{"formula": "Ir(EtCp)(cod) adsorbed on Si-terminated IrSi(011) (axes b < a < c)", "case": "cod: 1,5-cyclooctadiene", "xc": "rev-vdW-DF2", "remark": "this method missed its lab check on binding energies", "Gibbs adsorption energy within the harmonic approximation at 200 °C and 10 Pa [eV]": 0.10, "Gibbs adsorption energy within the harmonic approximation at 300 °C and 10 Pa [eV]": 0.40, "Gibbs adsorption energy within the harmonic approximation at 400 °C and 10 Pa [eV]": 0.70}
{"formula": "β-Si3N4 (0001) surface with NH2 and NH densities of 6.0 and 6.0 nm⁻², respectively", "case": "reaction N-SiH(NMe2)2* + N2H4 → N-SiH(NMe2)(NHNH2)* + HNMe2 (co-reactant's ligand exchange; following N-H* + SiH(NMe2)3 → N-SiH(NMe2)2* + HNMe2; the grafted Si is bonded to one NH of the surface), 1.50 nm² surface cell", "xc": "transition-state theory on ωB97M-V//r2SCAN+rVV10 with a CCSD(T) cluster correction", "remark": "r2SCAN+rVV10 missed its lab check on barriers; a higher saddle may lie on the way", "log10 of the rate constant in s⁻¹ from the adsorbed state at 300 °C": -2.7, "log10 of the rate constant in s⁻¹ from the adsorbed state at 400 °C": -0.5}
{"formula": "gallium nitride", "sg": "F-43m", "case": "titanium replacing gallium at the intrinsic stacking fault on the (111) plane, in the q = +1 charge state", "xc": "DFT (r2SCAN)", "remark": "not checked against measurements", "dopant segregation energy at the site closest to the fault plane, taken from the side of the polar fault with the lower dopant energy, negative values meaning segregation is favored [eV]": 0.032, "dopant segregation energy at the most favorable site near the fault, taken from the side of the polar fault with the lower dopant energy, negative values meaning segregation is favored [eV]": -0.027}
{"formula": "amorphous In-Ga-Zn oxide (In:Ga:Zn = 5:1:6)", "case": "O atom (neighbours In at 2.07 Å (which has 5 O), In at 2.07 Å (5 O), In at 2.12 Å (5 O); 2.74 Å from the defect) at an O vacancy (charge +2; the missing O was bonded to 1 In, 1 Ga and 1 Zn; nearest metals Zn at 2.4 Å, Ga at 2.7 Å, In at 2.8 Å, Zn at 3.2 Å and Zn at 3.3 Å), 1 eV broadening, energy scale calibrated to ZnO's measured peak", "xc": "r2SCAN with half a core hole", "remark": "such values missed their lab check; a learned potential made the glass", "oxygen K-edge photoabsorption onset (defined by σ reaching 0.25 Mb) [eV]": 531.02, "centre of gravity of the oxygen K-edge X-ray absorption spectrum over 528–548 eV [eV]": 538.31, "O K-edge XANES peak energy (peak 1 of 3) [eV]": 533.2, "photon energy of O K-edge absorption peak 2 of 3 [eV]": 538.0, "oxygen K-edge NEXAFS peak position (3rd peak out of 3) [eV]": 542.4}
{"formula": "α-quartz silica", "sg": "P3_221", "case": "sulfur-for-oxygen substitution paired with a silicon-site vacancy, charge 0, atom: O with 1 S at 1.62 Å and 1 Si at 1.69 Å, 1.5 Å from the defect", "xc": "DFT (r2SCAN)", "ground-state Bader charge of O [e]": -1.37, "Bader charge difference Δq of O (defective minus pristine crystal) [e]": 0.25}
{"formula": "gas-phase oxidative addition Ru(cod)(CO)2 + SiH4 → RuH(SiH3)(cod)(CO)2", "case": "cod: 1,5-cyclooctadiene", "xc": "ωB97X-D3(BJ)", "remark": "the path may end in a higher isomer of the product", "Hirshfeld charge on Ru in the product [e]": 0.25}
{"formula": "an adatom of Fe on free-standing monolayer 2H-WSe2", "xc": "hybrid DFT (HSE06)", "remark": "such sites, shapes and spins missed their lab check", "height of the Fe atom above the outermost atomic plane (q = 0) [Å]": 1.63, "Bader charge of the Fe atom in charge state 0 [e]": 0.38, "total spin magnetisation (q = -1) [Bohr magnetons]": 3, "shortest Fe–Se interatomic distance at charge -1 [Å]": 2.51, "height of the Fe atom above the outermost atomic plane (q = -1) [Å]": 1.63, "Bader charge of the Fe atom in charge state -1 [e]": 0.27}
{"formula": "bare W(110) slab", "case": "tetrakis(ethylmethylamido)hafnium adsorbed on a full inhibitor layer of bis(dimethylamino)dimethylsilane (bound by SiMe2(NMe2)2 → SiC4H12N* + C2H6N*; 1.3 per nm²), less one molecule per cell,, 1.48 nm² supercell", "xc": "transition-state theory on optB88-vdW//r2SCAN+rVV10", "remark": "not checked against measurements; with estimated vibrations", "activation energy for molecular desorption from the Arrhenius equation at 250 °C [eV]": 1.95, "log10 of the rate constant for non-dissociative desorption in s⁻¹ at 150 °C": 0.9, "log10 of the rate constant for non-dissociative desorption in s⁻¹ at 250 °C": 5.3, "log10 of the rate constant for non-dissociative desorption in s⁻¹ at 350 °C": 8.3}
{"formula": "gas-phase cleavage of the parent ion AsH2(NCO)⁺ into the fragment ion AsH(NCO)⁺ and atomic H", "xc": "ωB97M-V//ωB97X-D3(BJ)", "remark": "not checked against measurements", "0 K dissociation energy [eV]": 1.82}
{"formula": "a-Al2O3 with an OH site density of 7.2 sites/nm²", "case": "reaction EtOH → OEt* + H* (by O-H scission; EtOH = ethanol), 1.11 nm² supercell", "xc": "HSE06-D3(BJ)//r2SCAN+rVV10", "remark": "not checked against measurements; one patch of a glass that a learned potential made; the product is barely a minimum; the slab has a lower form", "energy change of reaction from isolated reactants to adsorbed products [eV]": -0.56}
{"formula": "a-GaZnO (Ga:Zn = 1:1)", "case": "O vacancy (charge +1; the missing O was bonded to 1 Ga and 2 Zn; nearest metals Ga at 1.8 Å, Zn at 2.1 Å, Zn at 2.2 Å, Ga at 2.9 Å and Ga at 3.3 Å)", "xc": "LAK on r2SCAN geometries", "remark": "not checked against measurements; a learned potential made the glass; this form is never the stable one in HSE06", "rms EPR linewidth ΔB_rms (whole pattern, In, Ga and H hyperfine structure) [mT]": 43.8, "standard deviation of the complete electron paramagnetic resonance line shape from hyperfine coupling to all indium, gallium and hydrogen nuclei but the single largest contributor [mT]": 4.1, "fractional spin participation ratio in a supercell of approximately 160 atoms": 0.051}
{"formula": "oxygen vacancy near the a-HfO2/a-InGaZnO4 interface", "case": "0.1 Å into the amorphous InGaZnO4 from interface 2, total charge +1, reaction: H in the O vacancy → the vacancy + H on a nearby anion", "xc": "DFT (r2SCAN)", "remark": "one path at one site in one model; an end point may not be fully relaxed; not checked against measurements", "activation energy of the forward reaction [eV]": 1.28}